DFT results

| crystal | space group | system | method | remark | result |
|---|---|---|---|---|---|
| Zr<sub>3</sub>Cu<sub>4</sub>Ge<sub>2</sub> | #189 | r2SCAN structure | r²SCAN with spin–orbit coupling + Boltzmann transport with a constant relaxation time | the same calculation in r2SCAN missed its lab check on Hall coefficients for a constant mean free path | ordinary low-field Hall coefficient R<sub>H</sub> for B ∥ a at 295 K (negative for electrons) -2.64 ×10⁻¹⁰ m³/C; normal Hall coefficient at 295 K in a weak magnetic field parallel to c (negative for n-type conduction) -0.110 ×10⁻¹⁰ m³/C; orientation-averaged normal Hall coefficient at 295 K (low field, negative for n-type conduction) -1.80 ×10⁻¹⁰ m³/C |
| SiH<sub>3</sub>Cl on the Si-terminated (110) surface of Mo<sub>5</sub>Si<sub>3</sub> | - | - | detailed balance with unit sticking on rev-vdW-DF2 | this method missed its lab check on binding energies | log10 of the thermal desorption rate constant k<sub>des</sub> in s⁻¹ at 200 °C 2.8; log10 of the thermal desorption rate constant k<sub>des</sub> in s⁻¹ at 300 °C 5.2; log10 of the thermal desorption rate constant k<sub>des</sub> in s⁻¹ at 400 °C 6.8 |
| surface-hydroxylated m-HfO<sub>2</sub>(-111) (2.3 OH_t and 2.3 OH_br per nm²) | - | C atom (bonded to 3 H and C; 1.9 Å above the adsorbate-free surface's top heavy atom) of intact adsorbed ZnEt2, coverage 0.76 per nm² | HSE06 ΔSCF on r²SCAN+rVV10 geometries | not checked against measurements | core-level C 1s binding-energy shift (relative to C bonded to 3 H and C in gaseous ZnEt2) -1.19 eV |
| CH<sub>3</sub>C(O)CHC(O)CHO adsorbed on the Cu(111) surface | - | - | rev-vdW-DF2 | this method missed its lab check | formation energy relative to CH<sub>4</sub>(g), H<sub>2</sub>O(g) and H<sub>2</sub>(g) 6.81 eV |
| atomic F adsorbed on α-quartz SiO2(0001) with 9.7 geminal silanols per nm² | - | coverage 0.70 per nm² | r²SCAN+rVV10 | this method missed its lab check; a bond of the surface opens | adsorbate binding energy E<sub>b</sub> (more negative = stronger binding) -1.04 eV; E(adsorbate/surface) − E(surface) − ½E(F<sub>2</sub>) -0.18 eV |
| AlH<sub>2</sub>F adsorbed on the Ir(111) surface | - | - | rev-vdW-DF2 | a bond is so stretched that an adsorbate may be little more than its pieces | ΔZPVE on adsorption 0.07 eV; net charge of the adsorbed species by Bader analysis 1.06 e; change in work function due to adsorption of one adsorbate per 1.03 nm² 0.19 eV; wavenumber of the stiffest harmonic adsorbate mode 2012 1/cm |
| clean (110) surface of Nb | - | reaction MoCl5 → MoCl4* + Cl* (dissociative adsorption), 1.23 nm² cell | RPBE//r²SCAN+rVV10 | not checked against measurements; other bonds change too | energy of the product relative to the separated reactants -6.95 eV |
| β-trisilicon tetranitride | - | C<sub>i</sub> center, charge +1, C1 symmetry, local vibrational mode: the 2nd highest of 2, mostly of atoms other than the defect's C, in a phonon gap | HSE06 at r²SCAN's lattice | its lab check passed, but had no case like this; may lie within the host's longitudinal optical band | harmonic wavenumber ν̃ 773 1/cm |
| 2H-tungsten(IV) sulfide | - | Cl<sub>S</sub>–V<sub>S</sub> pair, 2H polytype, at the measured lattice, charge +1, atom: Cl with 3 W at 2.43 Å, part of the defect | HSE06 ΔSCF on r²SCAN geometries | such values missed their lab check, which had only other elements | ΔE<sub>B</sub>(Cl 2p) relative to Cl_S (q = +1) 0.01 eV |
| the aqueous equilibrium [Cu(H2O)6]²⁺ + C6H5O⁻ ⇌ [Cu(C6H5O)(H2O)5]⁺ + H2O | - | ligand, in any protonation state: phenolate | LC-ωPBE-D3(BJ)/SMD//B3LYP-D4 with no outer waters | the same calculation in ωB97M-V/SMD missed its lab check; the method's mean absolute error on like measurements is 8.8 log units | log stability constant (log₁₀ K) at 25 °C 12.5 |
| gas-phase reaction Te(iPr)2 → Te(iPr) + iPr | - | - | a collision-limit estimate on r²SCAN-D4//PBE0-D3(BJ) | not checked against measurements | upper limit of log10 k∞ (k∞ in s⁻¹) at 200 °C 0.4; upper limit of log10 k∞ (k∞ in s⁻¹) at 300 °C 3.9; upper limit of log10 k∞ (k∞ in s⁻¹) at 400 °C 6.3 |
| gas-phase reaction e + SO<sub>2</sub>H<sub>2</sub> → HSO<sub>2</sub> + H⁺ + 2e | - | - | r²SCAN-D4//ωB97X-D3(BJ) | not checked against measurements | thermodynamic energy threshold E<sub>thr</sub> at 0 K 16.37 eV |
| gas-phase dissociation 1-C4F8 → CF3CF2CFCF + F | - | parent molecule: octafluoro-1-butene | PBE0-D3(BJ)//ωB97X-D3(BJ) | not checked against measurements | BDE at 0 K 5.33 eV |
| amorphous InGaZnO4 | - | O atom (bonded to 2 Ga and 1 Zn; to 1 In, 2 Ga and 2 Zn without the defect; 2.43 Å from the defect) at an O vacancy (charge 0; the missing O was bonded to 1 In and 3 Ga; nearest metals Ga at 1.8 Å, Ga at 2.3 Å, Ga at 2.3 Å, In at 2.4 Å and Ga at 3.6 Å) | DFT (r2SCAN) | not checked against measurements; a learned potential made the glass; it may ionize in a larger cell; with the core hole its sign may differ | initial-state O 1s core-level binding energy shift relative to the O average in the defect-free film 0.19 eV; defect-induced initial-state shift in the O 1s binding energy of the same atom 0.28 eV |
| NH<sub>2</sub>/OH/NH-terminated amorphous Si<sub>2</sub>N<sub>2</sub>O (1.7, 3.4 and 3.4 groups/nm², respectively) | - | reaction Hf(NMe2)4 → HfC8H24N4(H)* (in which the surface's O-H bond parts, with what it took from the surface in brackets; Hf(NMe2)4 = tetrakis(dimethylamido)hafnium), 1.18 nm² cell | ωB97M-V//r²SCAN+rVV10 | not checked against measurements; its edge-sharing tetrahedra may be unusually reactive; one patch of a glass that a learned potential made; the slab has a lower form | energy of the adsorbed products relative to the separated reactants -1.89 eV |
| I in place of one Si atom 2.1 Å below the Ru/Si-terminated CsCl-type RuSi(110) surface | - | - | rev-vdW-DF2 | this method missed its lab check on pure metals | substitutional formation energy E<sub>f</sub> (μ_I from gaseous HI minus 1/2 H<sub>2</sub>, μ_Si from bulk solid Si) 4.88 eV; energy change on moving the impurity to this site from an equivalent site 4.2 Å below the surface -0.04 eV |